Calculated properties

| formula | space group | system | functional | lowest zone-center optical phonon frequency (negative if imaginary) [1/cm] |
|---|---|---|---|---|
| MoPt₃ | P6₃/mmc, #194 | - | DFT-PBEsol | 76.18 |
| LaZnIn₂ | P4/mmm, #123 | - | DFT-PBEsol | 50.03 |
| CuTlSe₂ | I4̄2d, #122 | - | DFT (r2SCAN) | 45.31 |
| YCrF₆ | R3̄, #148 | -3% biaxial strain in the (0001) plane | DFT-PBEsol | 63.27 |